| crystal | functional | remark | ΔH‡(298 K) relative to separated reactants on the singlet surface [kJ/mol] |
|---|---|---|---|
| metathesis reaction TaI₅ + GeH₄ → TaHI₄ + GeH₃I in the gas phase | PW6B95-D3(BJ)//ωB97X-D3(BJ) | not checked against measurements | 62.3 |